When ordered Sr0.75Ca0.25 (Pm-3m) is calculated with PBEsol, the average volume per atom is 48.9 Å3/atom. When Ta3Ti (Cmmm) is calculated with PBE, the average volume per atom is 17.9 Å3/atom.